{"compound": "Mo3Al", "space_group": "Pm-3n", "system": "free-standing (100) slab, 0.68 nm thick,, 5 atomic layers thick, two Al/Mo-terminated surfaces, T = 300 K, current parallel to the more resistive in-plane <100> axis", "method": "PBEsol on rescaled r2SCAN geometries", "remark": "not checked against measurements; functionals differ widely on its moments", "ballistic conductance per unit width for a Fermi level shift of -0.2 eV [G₀/nm]": 6.64, "ballistic conductance per unit width for a Fermi level shift of -0.1 eV [G₀/nm]": 6.34, "ballistic conductance per unit width for a Fermi level shift of +0.1 eV [G₀/nm]": 5.79, "ballistic conductance per unit width for a Fermi level shift of +0.2 eV [G₀/nm]": 6.21}
{"compound": "CuAl2", "space_group": "I4/mcm", "system": "free-standing 1.41 nm thick (110) film, 13 atomic layers, both faces Al-terminated and cut 1.35 Å above the next Al layer, 300 K, current along [001]", "method": "PBEsol on rescaled r2SCAN geometries", "remark": "not checked against measurements", "ballistic conductance per unit width for a Fermi level shift of -0.2 eV [G₀/nm]": 13.9, "ballistic conductance per unit width for a Fermi level shift of -0.1 eV [G₀/nm]": 13.3, "ballistic conductance per unit width for a Fermi level shift of +0.1 eV [G₀/nm]": 14.9, "ballistic conductance per unit width for a Fermi level shift of +0.2 eV [G₀/nm]": 14.5}
{"compound": "NiAl", "space_group": "Pm-3m", "system": "free-standing (100) slab, 3 nm thick,, 21 atomic layers thick, Al-terminated top and bottom, current in the [011] direction at 300 K", "method": "PBEsol on rescaled r2SCAN geometries", "remark": "not checked against measurements", "ballistic conductance per unit width for a Fermi level shift of -0.2 eV [G₀/nm]": 39.9, "ballistic conductance per unit width for a Fermi level shift of -0.1 eV [G₀/nm]": 39.4, "ballistic conductance per unit width for a Fermi level shift of +0.1 eV [G₀/nm]": 39.5, "ballistic conductance per unit width for a Fermi level shift of +0.2 eV [G₀/nm]": 39.5}
{"compound": "Ru2Si", "space_group": "Pnma", "system": "free-standing 0.99 nm thick (001) film, 16 atomic layers, both faces Si-terminated and cut 0.24 Å above the next Ru layer, 300 K, current along [010]", "method": "r²SCAN", "remark": "not checked against measurements", "ballistic conductance per unit width for a Fermi level shift of -0.2 eV [G₀/nm]": 9.97, "ballistic conductance per unit width for a Fermi level shift of -0.1 eV [G₀/nm]": 9.92, "ballistic conductance per unit width for a Fermi level shift of +0.1 eV [G₀/nm]": 8.21, "ballistic conductance per unit width for a Fermi level shift of +0.2 eV [G₀/nm]": 8.91}
{"compound": "CoAl", "space_group": "Pm-3m", "system": "free-standing (110) slab, 4.99 nm thick,, 25-layer slab at 300 K, current in the [1-10] direction", "method": "GGA-PBEsol", "remark": "not checked against measurements", "ballistic conductance per unit width for a Fermi level shift of -0.2 eV [G₀/nm]": 23.1, "ballistic conductance per unit width for a Fermi level shift of -0.1 eV [G₀/nm]": 22.5, "ballistic conductance per unit width for a Fermi level shift of +0.1 eV [G₀/nm]": 29.8, "ballistic conductance per unit width for a Fermi level shift of +0.2 eV [G₀/nm]": 38.1}
{"compound": "CoSi2", "space_group": "Fm-3m", "system": "free-standing 1.84 nm thick (111) film, 18 atomic layers, both faces Si-terminated and cut 0.77 Å above the next Co layer, with 8.2 F atoms/nm² adsorbed in an ordered layer on the top face, 300 K, current along [1-21]", "method": "RPBE on rescaled r2SCAN geometries", "remark": "not checked against measurements; partly reconstructed from the ideal cut", "ballistic conductance per unit width for a Fermi level shift of -0.2 eV [G₀/nm]": 16.6, "ballistic conductance per unit width for a Fermi level shift of -0.1 eV [G₀/nm]": 16.3, "ballistic conductance per unit width for a Fermi level shift of +0.1 eV [G₀/nm]": 15.0, "ballistic conductance per unit width for a Fermi level shift of +0.2 eV [G₀/nm]": 13.8}
{"compound": "WC", "space_group": "P-6m2", "system": "free-standing (11-20) slab, 0.73 nm thick,, 5-layer slab at 300 K, current in the [0001] direction", "method": "PBEsol on rescaled r2SCAN geometries", "remark": "not checked against measurements; functionals differ widely on its moments", "ballistic conductance per unit width for a Fermi level shift of -0.2 eV [G₀/nm]": 3.97, "ballistic conductance per unit width for a Fermi level shift of -0.1 eV [G₀/nm]": 3.64, "ballistic conductance per unit width for a Fermi level shift of +0.1 eV [G₀/nm]": 6.68, "ballistic conductance per unit width for a Fermi level shift of +0.2 eV [G₀/nm]": 6.93}
{"compound": "Rh", "space_group": "Fm-3m", "system": "free-standing (110) slab, 1.21 nm thick,, 9-layer slab at 300 K, current in the [001] direction", "method": "RPBE on rescaled r2SCAN geometries", "remark": "not checked against measurements; functionals differ widely on its moments", "ballistic conductance per unit width for a Fermi level shift of -0.2 eV [G₀/nm]": 19.4, "ballistic conductance per unit width for a Fermi level shift of -0.1 eV [G₀/nm]": 21.9, "ballistic conductance per unit width for a Fermi level shift of +0.1 eV [G₀/nm]": 25.0, "ballistic conductance per unit width for a Fermi level shift of +0.2 eV [G₀/nm]": 26.8}